Computed values

We ran r2SCAN+rVV10 on the band of the antisymmetric C-H stretch of CH3 bonded to Hf (2 modes per cell) at the reacting site after the step O-H* + Hf(MeCp)2Me(OMe) → O-Hf(MeCp)Me(OMe)* + MeCpH on alpha-cristobalite SiO<sub>2</sub> (101) surface carrying 4.9 × 10¹⁴ single silanols/cm² (in-plane cell area of 1.6 nm²) (remark: such values missed their lab check in r2SCAN+rVV10; the product may have lower forms) and found that its mean harmonic wavenumber weighted by IR intensity is 3072 cm⁻¹, its anharmonic frequency (Morse estimate) is 2942 cm⁻¹ and its harmonic frequency ω of the deuterated analog (D for H) is 2269 cm⁻¹.